Crystal  Space group  Theory  Remark  Energy of mixing from Nb3B2 and Hf3B2 in the P4/mbm structure [meV/atom]
Hf5NbB4  P4/m  SCAN  doubtful: it includes the strain energy of another functional's geometry  -14.61